Computed values

Crystal & Symmetry & Method & Cell volume per atom [Å³/atom] \\
\hline
CoPdP & No. 129 & r²SCAN & 12 \\